DFT results

At the ωB97M-V/SMD//B3LYP-D4 with 12 explicit outer waters level, the monoanion [WO2(C2H3O2)(OH)2(H2O)]⁻ in water solution (octahedral, singlet, ligand bound by 1 carboxyl O; ligand, in any protonation state: acetate) shows a total IAO charge of the explicit outer hydration shell of -0.18 e.

At the ωB97M-V/SMD//B3LYP-D4 with 12 explicit outer waters level, [Ga(C2H3N3)(H2O)5]3+ (solvent: water) (octahedral, singlet, ligand bound by 1 ring N, protonated at ring N; ligand, in any protonation state: 1,2,3-triazole) shows a total IAO charge of the explicit outer hydration shell of 0.89 e.

At the ωB97M-V/SMD//B3LYP-D4 with 12 explicit outer waters level, the aqueous [Fe(C6H5O)(H2O)5]²⁺ ion (octahedral, sextet, ligand bound by 1 phenolic O; ligand, in any protonation state: phenolate) (remark: a ligand is largely a radical, so the oxidation state is only formal) shows a total IAO charge of the explicit outer hydration shell of 0.66 e.

At the ωB97M-V/SMD//B3LYP-D4 with 12 explicit outer waters level, the aqueous [Ni(CH5N)(H2O)5]²⁺ ion (octahedral, triplet, ligand bound by 1 amine N; ligand, in any protonation state: methylamine) shows a total IAO charge of the explicit outer hydration shell of 0.43 e.

According to ωB97M-V/SMD//B3LYP-D4 with 12 explicit outer waters, [Ru(NH3)4(H2O)2]3+ (solvent: water) (octahedral, doublet) has a total IAO charge of the explicit outer hydration shell of 0.57 e.

At the ωB97M-V/SMD//B3LYP-D4 with 12 explicit outer waters level, the aqueous species TeCl6²⁻ (octahedral, singlet) shows a total IAO charge of the explicit outer hydration shell of -0.30 e.

At the ωB97M-V/SMD//B3LYP-D4 with 12 explicit outer waters level, the aqueous species Ru(C2H4NO2)2(H2O)2⁺ (octahedral, doublet, ligand bound by 2 amine N and 2 carboxyl O; ligand, in any protonation state: glycinate) shows a total IAO charge of the explicit outer hydration shell of 0.28 e.

At the ωB97M-V/SMD//B3LYP-D4 with 12 explicit outer waters level, the aqueous species MnCl(H2O)5⁺ (octahedral, sextet) shows a total IAO charge of the explicit outer hydration shell of 0.40 e.

According to ωB97M-V/SMD//B3LYP-D4 with 12 explicit outer waters, aqueous [Cu(CH3S)(H2O)4]⁺ (square pyramidal, doublet, ligand bound by 1 thiol S; ligand, in any protonation state: methanethiolate) (remark: a structure keeps a stray imaginary mode) has a total IAO charge of the explicit outer hydration shell of 0.36 e.

At the ωB97M-V/SMD//B3LYP-D4 with 12 explicit outer waters level, aqueous [Al(C2H3O2)(OH)(H2O)4]⁺ (octahedral, singlet, ligand bound by 1 carboxyl O; ligand, in any protonation state: acetate) shows a total IAO charge of the explicit outer hydration shell of 0.40 e.

According to ωB97M-V/SMD//B3LYP-D4 with 12 explicit outer waters, [MnF6]³⁻ dissolved in water (octahedral, quintet) has a total IAO charge of the explicit outer hydration shell of -0.72 e.

At the ωB97M-V/SMD//B3LYP-D4 with 12 explicit outer waters level, the aqueous species Fe(CN)2(H2O)4⁺ (octahedral, sextet, ligand bound by 2 C; ligand, in any protonation state: cyanide) shows a total IAO charge of the explicit outer hydration shell of 0.57 e.

According to ωB97M-V/SMD//B3LYP-D4 with 12 explicit outer waters, the uncharged aqueous species [TiO(C3H2O4)(H2O)3] (octahedral, singlet, ligand bound by 2 carboxyl O; ligand, in any protonation state: malonate) has a total IAO charge of the explicit outer hydration shell of 0.22 e.

At the ωB97M-V/SMD//B3LYP-D4 with 12 explicit outer waters level, aqueous [In(C2H4NO2)(OH)(H2O)3]⁺ (octahedral, singlet, ligand bound by 1 amine N and 1 carboxyl O; ligand, in any protonation state: glycinate) shows a total IAO charge of the explicit outer hydration shell of 0.25 e.

At the ωB97M-V/SMD//B3LYP-D4 with 12 explicit outer waters level, aqueous [Pd(CH3N5)(OH)(H2O)2]⁺ (square planar, singlet, ligand bound by 1 ring N, protonated at ring N; ligand, in any protonation state: 5-aminotetrazolate) shows a total IAO charge of the explicit outer hydration shell of 0.26 e.

At the ωB97M-V/SMD//B3LYP-D4 with 12 explicit outer waters level, the aqueous species Cu(C6H5O2)(H2O)3⁺ (square pyramidal, doublet, ligand bound by 1 phenolic O and 1 phenolic OH, protonated at coordinated phenolic O; ligand, in any protonation state: catecholate) (remark: a structure keeps a stray imaginary mode) shows a total IAO charge of the explicit outer hydration shell of 0.40 e.